Simulation summary

| Formula | System | Functional | Remark | Ru 3d5/2 core-level binding energy relative to EF (calibrated against one experimental peak) [eV] | Ru 3d5/2 CLS relative to the substrate component [eV] |
|---|---|---|---|---|---|
| O-precovered Ru(0001) (0.25 ML, hcp sites, 2×2) | surface Ru atom (bonded to 9 Ru, and to O of the adsorbate; 1.2 Å below the adsorbate-free surface's top heavy atom) beside intact adsorbed benzaldehyde, coverage 0.99 per nm² | RPBE ΔSCF on r2SCAN+rVV10 geometries | its lab check passed, but had no case like this; a bond of the surface opens | 279.93 | -0.06 |